Nb4VN5 (P-6m2), C substituting for N (site 2 of 3), 1 in 20; r²SCAN+D3(BJ); substitution energy: 2.01 eV
Cs2NbClI5 (I4mm), Te substituting for Cl, 1 in 4; r²SCAN; density of states within about 0.4 eV of the Fermi level: 0.675 states/eV per atom
VCrPt₂ (P4/mmm, No. 123); r²SCAN (remark: doubtful); magnetic moment: 0.33 μB per atom
Ag₃Cu₂Al₃ (P3m1, No. 156), neutral Al-on-Cu antisite (next to 3 Ag and 9 Cu), 32 atoms per supercell, pure elements as reference; AM05 (remark: doubtful: it includes the strain energy of another functional's geometry); formation energy: -0.90 eV
RhCo8 (I4/mmm); PBEsol; formation energy: 0.04 eV per atom
NiGeP3 (Cc), neutral B interstitial, 30-atom cell, from the pure elements; r²SCAN; formation energy: 2.20 eV
SrTiSi₂O₇ (Cmcm, No. 63), Fe at the Ti position, 1 out of 4; PBEsol; theoretical gap between filled and empty levels: 0.438 eV
Ta₂Mo₂Se₅Te₃ (P3m1, No. 156), Bi at the Te position (site 1 of 3), 1 out of 9; HSE06; density of states within about 0.4 eV of the Fermi level: 0.238 states/eV per atom; spin polarisation near the Fermi level: 2.72 %; net spin moment of the cell: 2.967 μB; largest spin moment on one atom: 0.459 μB
WMoS₃Se (Pmc2₁, No. 26); HISS+SOC; theoretical band gap: 1.64 eV
Sc2InN3 (Pmmm), neutral N vacancy (site 4 of 4), 48-atom cell; HSE06 (remark: doubtful); theoretical widest gap near the Fermi level: 0.814 eV
Mo2SiGe3 (Cm), (010) surface, 6.5 Å film; PBEsol; surface energy: 2.39 J/m²
AgPd₂Bi (P4/mmm, No. 123); MS0 (remark: doubtful); density of states within about 0.4 eV of the Fermi level: 0.411 states/eV per atom
Pd₅Se(100) surface (C2/m, No. 12), 11.5 Å thin film; r²SCAN+SOC; work function: 4.71 eV
A15 Ta₃Sn, Hf at the Ta position, 1 out of 24; HISS; density of states within about 0.4 eV of the Fermi level: 0.714 states/eV per atom
europium diselenide (Immm, No. 71); SOGGA; density of states within about 0.4 eV of the Fermi level: 1.665 states/eV per atom; spin polarisation near the Fermi level: 86.33 %; largest spin moment on one atom: 6.284 μB
LaPdPb (P6̄2m, No. 189); r²SCAN; formation energy: -0.87 eV per atom
Y₆In₅Ga (Cmmm, No. 65); PBEsol; density of states within about 0.4 eV of the Fermi level: 0.569 states/eV per atom; shear modulus (Hill average): 24.96 GPa; Young's modulus (Hill average): 66.42 GPa; Poisson's ratio (Hill average): 0.331; longitudinal speed of sound in a polycrystal: 3.882 km/s; transverse speed of sound in a polycrystal: 1.953 km/s
Ir₈Al₇Co (Cmmm, No. 65), middle pair; r²SCAN+rVV10; density of states within about 0.4 eV of the Fermi level: 0.150 states/eV per atom; spin polarisation near the Fermi level: 3.08 %; net spin moment of the cell: 5.104 μB; largest spin moment on one atom: 2.068 μB
perovskite YGaO₃, C at the O position (4-fold site), 1 out of 24; SCAN+rVV10 (remark: doubtful: differences from other cells or methods may come from unequal k-meshes, smearings or other settings); largest spin moment on one atom: 0.808 μB
Mg₂Zn₃S₄Se (Cm, No. 8); PBEsol; lowest optical phonon at the zone centre (negative if imaginary): 58.06 cm⁻¹
AgRhGeS₄ (Imma, No. 74), neutral Ge vacancy, 28-atom supercell; DD-r²SCANH (remark: doubtful: the moment doesn't fit the electron count, so bands are partly filled on this k-mesh); theoretical widest gap near the Fermi level: 0.447 eV; theoretical gap between filled and empty levels: 0.000 eV; net spin moment of the cell: 1.501 μB; largest spin moment on one atom: 0.354 μB
Ti₂NbAl₉(001) surface (Immm, No. 71), 5.7 Å thin film; r²SCAN+rVV10+SOC; theoretical band gap: 0.00 eV
Sr₂MnFeO₆ (P4/mmm, No. 123); PBEsol; density of states within about 0.4 eV of the Fermi level: 0.346 states/eV per atom; spin polarisation near the Fermi level: 34.86 %; largest spin moment on one atom: 2.716 μB
SrAg₄Ge₂ (P2/m, No. 10), neutral O interstitial defect, 28 atoms per supercell, pure elements as reference; LDA (remark: doubtful: it includes the strain energy of another functional's geometry); formation energy: -2.43 eV
Cu4ZnAl3 (Pmma), neutral Zn vacancy, 32-atom cell, from the pure elements; HSE06 (remark: doubtful: it includes the strain energy of another functional's geometry); formation energy: 0.74 eV
trititanium aluminide(100) surface (I4/mmm, No. 139), 3.9 Å thin film; HSE06; work function: 3.50 eV
Ca₆Cu₆As₃PSb₂ (P6̄, No. 174); N12 (remark: doubtful: it includes the strain energy of another functional's geometry); formation energy: -0.65 eV per atom
Ni₂ZnSn₄ (C2/m, No. 12); PBEsol; theoretical band gap: 0.00 eV
Ti₂GaN MAX phase, Hg at the Ga position, 1 out of 8; OFR2; density of states within about 0.4 eV of the Fermi level: 0.439 states/eV per atom
Rh₂PtAl (I4̄m2, No. 119), Pb at the Al position, 1 out of 8; PBEsol; density of states within about 0.4 eV of the Fermi level: 1.007 states/eV per atom
LiNbO3-type zinc metastannate (R3c, No. 161), Ru at the Zn position, 1 out of 8; PBEsol (remark: doubtful: the moment doesn't fit the electron count, so bands are partly filled on this k-mesh); net spin moment of the cell: 0.517 μB; largest spin moment on one atom: 0.327 μB
Pd4Au2Cu5 (C2/m), (100) surface, 6.4 Å film; PBEsol; surface energy: 1.84 J/m²